Compound, Case, Functional, Remark, Vacuum level at the polarization's positive face minus that at its negative face [eV]
freestanding AlN thin film with (0001) orientation and 2 cation layers derived from the wurtzite structure (P63mc), "2×2 cell, with 3 × (OH⁻ added on the positive face and H⁺ added on the negative face) per 33 Å² cell", LDA on r2SCAN+rVV10 geometries, not checked against measurements; it may have no barrier to the lower form; sensitive to the arrangement of H; only metastable, 2.11